Simulation summary

At the RPBE level, a twofold-coordinated N with a dangling bond (bonded to two Si) near Si₃N₄/GaN interfaces on polar GaN faces (2.7 Å into the amorphous Si3N4 from interface 1, the Ga face, (0001), of GaN against Si3N4, total charge 0, reaction: N-H + H′2 → N-H′ + HH′) (remark: one path at one site in one model; only one step of a longer route, starting from an intermediate; not checked against measurements) shows an energy of the initial state relative to the neutral passivated site alone and H2 in the gas of 1.17 eV.
According to HISS, a Ga dangling bond backed by two As atoms and one O atom near the Al₂O₃ interface with the cation-terminated (001) face of In₀.₅Ga₀.₅As (0.5 Å into the In0.5Ga0.5As from interface 1, the upper cation-terminated (001) face of In0.5Ga0.5As against Al2O3, total charge 0, reaction: Ga-H + H′2 → Ga-H′ + HH′) (remark: one path at one site in one model; not checked against measurements) has an energy of the initial state relative to the neutral passivated site alone and H2 in the gas of -0.09 eV, an energy of the transition state relative to the neutral passivated site alone and H2 in the gas of 1.32 eV and an energy of the final state relative to the neutral passivated site alone and H2 in the gas of 0.04 eV.
According to RPBE, a Si dangling bond (backed by three Si, a centre of the Pb family) near the interface of SiO₂/Si(001) (0.9 Å into the Si from interface 1, total charge 0, reaction: Si-H + H′2 → Si-H′ + HH′) (remark: one path at one site in one model; the same calculation in HSE06 missed its lab check) has an energy of the initial state relative to the neutral passivated site alone and H2 in the gas of 0.39 eV, an energy of the transition state relative to the neutral passivated site alone and H2 in the gas of 2.94 eV and an energy of the final state relative to the neutral passivated site alone and H2 in the gas of 0.57 eV.